Co6PtMn [P4/mmm] | SevenNet-0 (machine-learned potential) | elastic constant C44 70.37 GPa | Poisson's ratio (Hill average) 0.353 | longitudinal speed of sound in a polycrystal 4.695 km/s | transverse speed of sound in a polycrystal 2.235 km/s | elastic Debye temperature 330.5 K
CdAsTe3 [C2/m], ε_biax = -1% in the (001) plane | PBE+D3(BJ) | lattice constant a 6.941 Å | lattice constant b 12.07 Å | lattice constant c 7.575 Å | density 6.255 g/cm³ | mean distance to the nearest neighbour 2.647 Å | shortest distance from As to its first shell of neighbours 2.538 Å
HfVN2 [P-6m2] | PET-OMAD-S (machine-learned potential) | shear modulus (Hill average) 142.3 GPa | Young's modulus (Hill average) 364.1 GPa | elastic constant C11 489.6 GPa | elastic constant C12 171.2 GPa | elastic constant C13 157.1 GPa | elastic constant C33 524.4 GPa
beta′-AgZn, ε_biax = -2% in the (001) plane | r2SCAN meta-GGA | density 9.357 g/cm³ | mean distance to the nearest neighbour 2.715 Å | shortest distance from Zn to its first shell of neighbours 2.715 Å | longest distance from Zn to its first shell of neighbours 2.715 Å